Computed values

BaGe5 (Imma), As substituting for Ge (site 1 of 3), 10% As / DFT-PBEsol / cell length a: 4.938 Å / length of lattice vector b: 8.257 Å / c lattice constant: 13.52 Å / average nearest-neighbor distance at the 4-coordinate dopant site: 2.651 Å / relative variation of the volume per atom: 1.078 %
ordered In0.375Ga0.25Al0.375N (Pm) / DFT-r2SCAN / cell length a: 5.760 Å / length of lattice vector b: 3.271 Å / c lattice constant: 10.58 Å / cell angle beta (conventional cell): 90.07 degrees
SiC (Pmm2), point defect Ga_C (next to 4 C), under +2.4% of biaxial strain in the (010) plane, 1 in 16 / DFT-PBE / cell length a: 2.970 Å / length of lattice vector b: 6.687 Å / c lattice constant: 4.484 Å / average nearest-neighbor distance at the 4-coordinate dopant site: 2.062 Å / relative variation of the volume per atom: 0.061 %
ordered Hf0.5Zr0.5Si, (001)-oriented film, about 12 Å thick (on the ordered crystal's own axes) / DFT-PBEsol / cell length a: 6.452 Å / length of lattice vector b: 6.882 Å / mean nearest-neighbor separation: 2.543 Å / distance between the outermost atomic planes: 11.03 Å